{"compound": "Ag2HfSe3", "space_group": "C2/m", "system": "at 3 GPa", "method": "r2SCAN", "maximum first-shell Hf–neighbour separation r_max [angstrom]": 3.196, "ΔV/V [%]": -6.627}
{"compound": "AgCuSe₆", "space_group": "C2/m, monoclinic", "method": "rev-vdW-DF2", "volume [Å3/atom]": 24.3}
{"compound": "CrP₂Se₆", "space_group": "R3, rhombohedral", "method": "GAM", "DOS within ~0.2 eV of E_F [states/eV per atom]": 0.524, "degree of spin polarisation around E_F [%]": 84.43, "maximum site-projected spin moment [μB]": 3.079}
{"compound": "VSn2PtS8", "space_group": "P2/m", "method": "vdW-DF-cx", "DOS within ~0.4 eV of E_F [states/eV per atom]": 0.301, "degree of spin polarisation around E_F [%]": 57.16, "maximum site-projected spin moment [μB]": 1.221}